Task: estimate the HSE06 hybrid DFT result for copper incorporated on the zinc sublattice paired with tin incorporated on the zinc sublattice in zinc monoxide (charge +2, spin 1/2, about C1 symmetry, nucleus: Cu with 4 O at 1.89 to 2.30 Å, part of the defect and with the most spin) (remark: not checked against measurements).
Answer: nuclear quadrupole coupling constant e²qQ/h of ⁶³Cu 100 MHz and quadrupolar asymmetry parameter ηQ 0.23